DFT results

compound  symmetry  method  result  measured
Ta6WFe6  R-3m  r2SCAN meta-GGA  calculated density 13.96 g/cc; formation energy with respect to competing phases 2 meV/atom; cohesive energy 6.53 eV per atom; DOS(EF) 0.56 per eV per atom  -
SnBeP2  I-42d  r2SCAN+rVV10  calculated density 3.99 g/cc; formation energy with respect to competing phases 0 meV/atom; cohesive energy 3.91 eV per atom  -
NaBiSn3(PO4)6  R3  r2SCAN+rVV10  calculated density 4.17 g/cc; formation energy with respect to competing phases 38 meV/atom; cohesive energy 5.13 eV per atom  -
Ta4Mg3O12F2  C2/c  r2SCAN meta-GGA  calculated density 7.12 g/cc; formation energy with respect to competing phases 7 meV/atom; cohesive energy 6.70 eV per atom  -
Zr3HfN4  Pm-3m  r2SCAN meta-GGA  calculated density 8.84 g/cc; formation energy with respect to competing phases 40 meV/atom; cohesive energy 7.24 eV per atom; DOS(EF) 0.32 per eV per atom  -
KPtIn3  P4/nmm  r2SCAN+rVV10  calculated density 5.86 g/cc; cohesive energy 3.30 eV per atom; DOS(EF) 0.46 per eV per atom  -
Be3Zn4H4Te5  C2  r2SCAN+rVV10  calculated density 4.89 g/cc; formation energy with respect to competing phases 11 meV/atom; cohesive energy 2.87 eV per atom  -
Mn7Ag8LaF48  P1  r2SCAN+U  calculated density 4.52 g/cc; formation energy with respect to competing phases 33 meV/atom  -
Ni4SiO6  Pmma  r2SCAN+U  calculated density 5.70 g/cc; formation energy with respect to competing phases 42 meV/atom  -
FeBiO4  I41md  r2SCAN+U  calculated density 7.49 g/cc; formation energy with respect to competing phases 43 meV/atom  -
ZnY2Se4  Fd-3m  r2SCAN+rVV10  calculated density 5.00 g/cc; formation energy with respect to competing phases 47 meV/atom; cohesive energy 4.78 eV per atom  -
TaWC2  R-3m  r2SCAN meta-GGA  calculated density 15.05 g/cc; formation energy with respect to competing phases 230 meV/atom; cohesive energy 7.99 eV per atom; DOS(EF) 0.37 per eV per atom  -
BaB6C15N3  R32  r2SCAN meta-GGA  calculated density 2.03 g/cc; formation energy with respect to competing phases 73 meV/atom; cohesive energy 7.07 eV per atom; DOS(EF) 0.12 per eV per atom  -
Ti18S19  Cm  r2SCAN meta-GGA  calculated density 4.37 g/cc; formation energy with respect to competing phases 29 meV/atom; cohesive energy 5.42 eV per atom; DOS(EF) 0.16 per eV per atom  -
EuBr2  Pa-3  r2SCAN+rVV10  calculated density 5.11 g/cc; formation energy with respect to competing phases 57 meV/atom; cohesive energy 4.05 eV per atom  EuBr2 (P4/n): density = 5.44 g/cm³
W2SeS3  Pbcm  r2SCAN+rVV10  calculated density 7.99 g/cc; formation energy with respect to competing phases 0 meV/atom; cohesive energy 5.61 eV per atom  -